compound  space group  case  method  density of states within about 0.2 eV of the Fermi level [states/eV per atom]
ZrTa8Nb2  C2/m  (001) face, 21.4 Å film  r2SCAN+D3(BJ)+SOC  1.284